According to B3LYP-D4/C-PCM, the aqueous cleavage of the Si-C bond of Si(OH)3-CH3 (a cluster model of a low-k organosilicate) by HF with H3O⁺ (3 further explicit waters, etchant at 1 mol/L, its parts already together, associative path) (remark: this method missed its lab check) has a Gibbs energy change at 25 °C on going from the structure at the foot of the ωB97M-V barrier to the one at its top of 172.6 kJ mol⁻¹.

According to B3LYP-D4/C-PCM, the reaction of HF with the zirconium silicate model compound Zr(OH)3-OSi(OH)3 to break the Zr–O bond under aqueous conditions (3 further explicit waters, etchant at 1 mol/L, a path on which the metal first binds the new group) (remark: this method missed its lab check; the metal has fewer neighbors than in many solids, so may react far more easily than its film; the metal may hold too few waters; ωB97M-V's barriers on metals are below measured ones; forms with a further bridge, which can be much lower, were left out) has a Gibbs energy change at 25 °C on going from the structure at the foot of the ωB97M-V barrier to the one at its top of 56.7 kJ mol⁻¹.

According to B3LYP-D4/C-PCM, hydrolysis of the Ge–Si bond in the SiGe cluster model GeH(SiH3)(OH)-SiH3 by H2O in aqueous solution (3 further explicit waters, in pure water, direct path with no adduct) (remark: this method missed its lab check; ωB97M-V's barriers for Ge and SiGe are far above those from measured etch rates) has a Gibbs energy change at 25 °C on going from the structure at the foot of the ωB97M-V barrier to the one at its top of 175.7 kJ mol⁻¹.

At the B3LYP-D4/C-PCM level, the aqueous cleavage of the Ti-O bond of Ti(OH)3-OTi(OH)3 (a cluster model of TiO2) by H2SO4 (3 further explicit waters, etchant at 1 mol/L, its parts already together, a path on which the metal first binds the new group) (remark: this method missed its lab check; a lower path may exist; the metal has fewer neighbors than in many solids, so may react far more easily than its film; the metal may hold too few waters; ωB97M-V's barriers on metals are below measured ones; forms with a further bridge, which can be much lower, were left out) shows a Gibbs energy change at 25 °C on going from the structure at the foot of the ωB97M-V barrier to the one at its top of 43.6 kJ mol⁻¹.

According to B3LYP-D4/C-PCM, the aqueous cleavage of the Si-Cl bond of Si(OSiH3)(OH)2-Cl (a cluster model of SiO2 with leftover Cl) by acid hydrolysis with H3O⁺ (3 further explicit waters, etchant at 1 mol/L, associative path) (remark: this method missed its lab check; probably too high, as the hydronium must stay beside the bond) has a Gibbs energy change at 25 °C on going from the structure at the foot of the ωB97M-V barrier to the one at its top of 64.3 kJ mol⁻¹.

At the B3LYP-D4/C-PCM level, the aqueous GeH3-SnH3 + HF2⁻ reaction (Ge–Sn cleavage, GeSn cluster model) (3 further explicit waters, etchant at 1 mol/L, direct path with no adduct) (remark: this method missed its lab check) shows a Gibbs energy change at 25 °C on going from the structure at the foot of the ωB97M-V barrier to the one at its top of 134.7 kJ mol⁻¹.

At the B3LYP-D4/C-PCM level, germanium–hydrogen bond cleavage by HF in aqueous media for germanium modeled as a GeH2(GeH3)–H cluster (3 further explicit waters, etchant at 1 mol/L, direct path with no adduct) (remark: this method missed its lab check; ωB97M-V's barriers for Ge and SiGe are far above those from measured etch rates) shows a Gibbs energy change at 25 °C on going from the structure at the foot of the ωB97M-V barrier to the one at its top of 145.1 kJ mol⁻¹.

At the B3LYP-D4/C-PCM level, the breaking of the silicon-silicon bond in SiH2(SiH3)-SiH3 (a molecular model of silicon) by H3PO4 under aqueous conditions (3 further explicit waters, etchant at 1 mol/L, direct path with no adduct) (remark: this method missed its lab check) shows a Gibbs energy change at 25 °C on going from the structure at the foot of the ωB97M-V barrier to the one at its top of 147.4 kJ mol⁻¹.

At the B3LYP-D4/C-PCM level, the cleavage of the Si–H bond in the silicon cluster model Si(SiH3)3–H by H3PO4 in aqueous solution (3 further explicit waters, etchant at 1 mol/L, direct path with no adduct) (remark: this method missed its lab check) shows a Gibbs energy change at 25 °C on going from the structure at the foot of the ωB97M-V barrier to the one at its top of 127.3 kJ mol⁻¹.

According to B3LYP-D4/C-PCM, aqueous-phase Si–H scission by OH⁻ in the Si(SiH3)3-H cluster model of Si (3 further explicit waters, etchant at 1 mol/L, associative path) (remark: this method missed its lab check) has a Gibbs energy change at 25 °C on going from the structure at the foot of the ωB97M-V barrier to the one at its top of 85.6 kJ mol⁻¹.

At the B3LYP-D4/C-PCM level, aqueous Si–N bond cleavage by HF at a SiH-NH corner site of the Si4(NH)6 cage model of silicon nitride (other corners H-terminated) (3 further explicit waters, etchant at 1 mol/L, associative path) (remark: this method missed its lab check; ωB97M-V's Si-N barriers are far below those from measured etch rates) shows a Gibbs energy change at 25 °C on going from the structure at the foot of the ωB97M-V barrier to the one at its top of 14.3 kJ mol⁻¹.

At the B3LYP-D4/C-PCM level, the aqueous cleavage of the Si-H bond of SiH(SiH3)2-H (a cluster model of silicon) by water (helped by F⁻) (3 further explicit waters, etchant at 1 mol/L, associative path) (remark: this method missed its lab check) shows a Gibbs energy change at 25 °C on going from the structure at the foot of the ωB97M-V barrier to the one at its top of 121.9 kJ mol⁻¹.

According to B3LYP-D4/C-PCM, Si–Cl bond rupture by F⁻(aq) in the post-halogen-etch silicon model cluster Si(SiH3)3–Cl (6 further explicit waters, etchant at 1 mol/L, associative path) (remark: this method missed its lab check; rough, as its top isn't a saddle) has a Gibbs energy change at 25 °C on going from the structure at the foot of the ωB97M-V barrier to the one at its top of 40.7 kJ mol⁻¹.

According to B3LYP-D4/C-PCM, the aqueous cleavage of the Si-O bond of SiF3-OSi(OH)3 (a cluster model of SiO2) by water (helped by NH4⁺) (3 further explicit waters, etchant at 1 mol/L, associative path) (remark: this method missed its lab check) has a Gibbs energy change at 25 °C on going from the structure at the foot of the ωB97M-V barrier to the one at its top of 33.8 kJ mol⁻¹.

At the B3LYP-D4/C-PCM level, the aqueous cleavage of the Si-O bond of Si(CH3)-O at a corner of the cage Si4O6, whose other corners bear H (a cluster model of a low-k organosilicate) by acid hydrolysis with H3O⁺ (3 further explicit waters, etchant at 1 mol/L, direct path with no adduct) (remark: this method missed its lab check; probably too high, as the hydronium must stay beside the bond) shows a Gibbs energy change at 25 °C on going from the structure at the foot of the ωB97M-V barrier to the one at its top of 76.3 kJ mol⁻¹.

At the B3LYP-D4/C-PCM level, the aqueous Si(OH)3-NHSi(CH3)3 + HF2⁻ reaction (Si–N cleavage, SiCN cluster model) (3 further explicit waters, etchant at 1 mol/L, associative path) (remark: this method missed its lab check; ωB97M-V's Si-N barriers are far below those from measured etch rates) shows a Gibbs energy change at 25 °C on going from the structure at the foot of the ωB97M-V barrier to the one at its top of 48.9 kJ mol⁻¹.

According to B3LYP-D4/C-PCM, acid-promoted hydrolysis of the Si–C linkage in Si(CH2SiH3)F2–CH2SiH3 (model compound for SiC or SiCO) with aqueous H3O⁺ (3 further explicit waters, etchant at 1 mol/L, direct path with no adduct) (remark: this method missed its lab check; probably too high, as the hydronium must stay beside the bond) has a Gibbs energy change at 25 °C on going from the structure at the foot of the ωB97M-V barrier to the one at its top of 201.6 kJ mol⁻¹.

At the B3LYP-D4/C-PCM level, the aqueous cleavage of the Ga-N bond of [Ga(OH)3-NH2]⁻ (a cluster model of GaN in an alkali) by acid hydrolysis with H3O⁺ (3 further explicit waters, etchant at 1 mol/L, hydrolysis) (remark: this method missed its lab check; the metal has fewer neighbors than in many solids, so may react far more easily than its film; the metal may hold too few waters; ωB97M-V's barriers on metals are below measured ones) shows a Gibbs energy change at 25 °C on going from the structure at the foot of the ωB97M-V barrier to the one at its top of 46.4 kJ mol⁻¹.

At the B3LYP-D4/C-PCM level, the aqueous cleavage of the Si-N bond of Si(OSiH3)2(OH)-NHSiH3 (a cluster model of silicon oxynitride) by HF2⁻ (3 further explicit waters, etchant at 1 mol/L, associative path) (remark: this method missed its lab check; a lower path may exist; ωB97M-V's Si-N barriers are far below those from measured etch rates) shows a Gibbs energy change at 25 °C on going from the structure at the foot of the ωB97M-V barrier to the one at its top of 67.6 kJ mol⁻¹.

According to B3LYP-D4/C-PCM, the aqueous cleavage of the Si-O bond of SiF2-O in the ring SiF2O(SiH2O)3 (a cluster model of SiO2) by water (3 further explicit waters, in pure water, associative path) (remark: this method missed its lab check) has a Gibbs energy change at 25 °C on going from the structure at the foot of the ωB97M-V barrier to the one at its top of 48.7 kJ mol⁻¹.

According to B3LYP-D4/C-PCM, the aqueous cleavage of the Si-B bond of SiH2(OH)-BH3⁻ (a cluster model of boron-doped silicon) by HF2⁻ (3 further explicit waters, etchant at 1 mol/L, direct path with no adduct) (remark: this method missed its lab check; continuum solvation is poor at so high a charge) has a Gibbs energy change at 25 °C on going from the structure at the foot of the ωB97M-V barrier to the one at its top of 102.8 kJ mol⁻¹.

At the B3LYP-D4/C-PCM level, the aqueous oxidation of the Si-Si bond of Si(OH)3-SiH2BH3⁻ (a cluster model of boron-doped silicon) by H2O2 (3 further explicit waters, etchant at 1 mol/L, multistep oxidation) (remark: this method missed its lab check; a lower path may exist) shows a Gibbs energy change at 25 °C on going from the structure at the foot of the ωB97M-V barrier to the one at its top of 111.0 kJ mol⁻¹.

At the B3LYP-D4/C-PCM level, the aqueous oxidation of the Ge-H bond of GeH(SiH3)F-H (a cluster model of SiGe) by H2O2 (3 further explicit waters, etchant at 1 mol/L, multistep oxidation) (remark: this method missed its lab check; ωB97M-V's barriers for Ge and SiGe are far above those from measured etch rates) shows a Gibbs energy change at 25 °C on going from the structure at the foot of the ωB97M-V barrier to the one at its top of 126.4 kJ mol⁻¹.

At the B3LYP-D4/C-PCM level, the aqueous cleavage of the Si-As bond of SiH2(OH)-AsH2 (a cluster model of arsenic-doped silicon) by HF (3 further explicit waters, etchant at 1 mol/L, associative path) (remark: this method missed its lab check) shows a Gibbs energy change at 25 °C on going from the structure at the foot of the ωB97M-V barrier to the one at its top of 64.2 kJ mol⁻¹.

At the B3LYP-D4/C-PCM level, the aqueous-phase Ge–Ge cleavage reaction of GeF3-GeH3 (a cluster model for Ge) with F⁻ (3 further explicit waters, etchant at 1 mol/L, associative path) (remark: this method missed its lab check; ωB97M-V's barriers for Ge and SiGe are far above those from measured etch rates) shows a Gibbs energy change at 25 °C on going from the structure at the foot of the ωB97M-V barrier to the one at its top of 167.7 kJ mol⁻¹.

At the B3LYP-D4/C-PCM level, the reaction of HF with Si(OH)3–OSi(OH)3 (model compound for SiO2) that cleaves the Si–O linkage in aqueous solution (3 further explicit waters, etchant at 1 mol/L, associative path) (remark: this method missed its lab check) shows a Gibbs energy change at 25 °C on going from the structure at the foot of the ωB97M-V barrier to the one at its top of 49.3 kJ mol⁻¹.

At the B3LYP-D4/C-PCM level, the aqueous cleavage of the Ge-Si bond of GeH(OH)2-SiH3 (a cluster model of SiGe) by F⁻ (3 further explicit waters, etchant at 1 mol/L, associative path) (remark: this method missed its lab check; ωB97M-V's barriers for Ge and SiGe are far above those from measured etch rates) shows a Gibbs energy change at 25 °C on going from the structure at the foot of the ωB97M-V barrier to the one at its top of 153.3 kJ mol⁻¹.

At the B3LYP-D4/C-PCM level, the aqueous cleavage of the B-O bond of B(OH)2-OSi(OH)3 (a cluster model of borosilicate glass) by water (helped by H2PO4⁻) (3 further explicit waters, etchant at 1 mol/L, associative path) (remark: this method missed its lab check) shows a Gibbs energy change at 25 °C on going from the structure at the foot of the ωB97M-V barrier to the one at its top of 23.7 kJ mol⁻¹.

At the B3LYP-D4/C-PCM level, Si-Si dimer bond cleavage by aqueous HF2⁻ at SiF-Si in the H-terminated nine-atom Si(100) cage cluster model of silicon (3 further explicit waters, etchant at 1 mol/L, associative path) (remark: this method missed its lab check) shows a Gibbs energy change at 25 °C on going from the structure at the foot of the ωB97M-V barrier to the one at its top of 66.5 kJ mol⁻¹.

At the B3LYP-D4/C-PCM level, aqueous-phase Si–H scission by OH⁻ in the SiH(SiH3)2-H cluster model of Si (4 further explicit waters, etchant at 1 mol/L, associative path) (remark: this method missed its lab check) shows a Gibbs energy change at 25 °C on going from the structure at the foot of the ωB97M-V barrier to the one at its top of 91.8 kJ mol⁻¹.

According to B3LYP-D4/C-PCM, the B-O bond-breaking reaction in wet etching of borosilicate glass (modeled as a B(OH)2-OSi(OH)3 cluster) by aqueous H2F3⁻ (3 further explicit waters, etchant at 1 mol/L, associative path) (remark: this method missed its lab check) has a Gibbs energy change at 25 °C on going from the structure at the foot of the ωB97M-V barrier to the one at its top of 29.8 kJ mol⁻¹.

According to B3LYP-D4/C-PCM, aqueous Ge-Si scission with F⁻ as the etching species (Ge(SiH3)(OH)2-SiH3 cluster for SiGe) (1 further explicit water, etchant at 1 mol/L, associative path) (remark: this method missed its lab check; with so few waters the separated reactants lie too high, so the etchant seems too reactive; ωB97M-V's barriers for Ge and SiGe are far above those from measured etch rates) has a Gibbs energy change at 25 °C on going from the structure at the foot of the ωB97M-V barrier to the one at its top of 95.0 kJ mol⁻¹.